HISS run on Sc4In2AsTe (Cmmm) finished: electronic density of states near the Fermi level (within about 0.2 eV) = 0.529 states/eV per atom
rVV10 run on iron metagermanate (Pmma), on the lattice of CuGeO3 finished: degree of spin polarisation around E_F = -90.54 %, maximum local spin moment = 3.451 Bohr magnetons